1. (10-10) AlB2-type CrB2 surface, terminated by a half layer of Cr over B: r2SCAN meta-GGA outward displacement of the outermost Cr atoms relative to the slab centre -0.34 Å
2. SnB2O3F2 (P31m), point defect In_Sn: r2SCAN+rVV10 with HSE06 band edges ZPL (e⁻ capture at q = 0) 3.21 eV, structural relaxation energy after a defect of charge 0 captures an electron 1.26 eV, avg. phonon energy (e⁻ capture at q = 0) 71 meV, Huang–Rhys factor S (lower bound, electron capture, q = 0) 17.7, classical energy barrier to non-radiative electron capture by the defect in charge state 0 0.75 eV, vertical emission energy for radiative electron capture by the 0 state 1.95 eV
3. Y6Al2O (Fm-3m), (111) surface, ending in half a plane of O over Y3Al: r2SCAN meta-GGA surface energy σ 0.95 J m⁻²
4. Sr3In2P4 (Pnnm), (100) surface, ending in half a plane of Sr over In: r2SCAN+rVV10 position of filled surface states above the valence band edge 0.17 eV, direction-averaged surface stress (tensile positive) 0.4 N/m
5. Bi3FeO6 (bismuth iron oxide) (Cmc21), (010) face, terminated by 2 O over O: r2SCAN+U μ_loc (topmost Fe atoms) 3.70 μ_B
6. Ag3SbBr8 (R-3m): r2SCAN+rVV10 total magnetic moment per atom 0.12 Bohr magnetons per atom
7. stibnite Sb2S3 (Pnma), Mg on Sb's site, site 4c at 0.35 0.25 0.97, in the growth that favours it most: r2SCAN+rVV10 with HSE06 band edges (remark: further charges may be stable) midgap formation energy 0.39 eV
8. (10-1) Ba2SiSe4 surface (P21/m), terminated by Ba over Se: r2SCAN+rVV10 surface energy σ 0.37 J m⁻²
9. AlCdAsSe (R3m), point defect O_As: r2SCAN+rVV10 with HSE06 band edges charge-state transition level (+/-) referenced to the VBM 1.07 eV, charge-state transition level (+/-) under the CBM 0.94 eV
10. ZnPdF5 (zinc palladium fluoride) (C2/c), (11-1) face, terminated by Zn over 2 F: r2SCAN meta-GGA position of filled surface states above the valence band edge 0.63 eV, direction-averaged surface stress (tensile positive) -0.8 N/m
11. skutterudite IrAs3, point defect N_As, optimal growth conditions for forming the defect: r2SCAN with HSE06 band edges (remark: further charges may be stable) midgap formation energy 3.58 eV
12. ordered Hf0.5Zr0.5O2 (Pc), La_Hf–La_Hf center, ordered alloy: HSE06 hybrid DFT (remark: the host may rearrange around La_Hf–La_Hf(0); La_Hf–La_Hf can rearrange into a lower defect) E_bind (isolated defects minus complex) for La_Hf (q = 0) + La_Hf (q = 0) → (La_Hf-La_Hf) (q = 0) 0.53 eV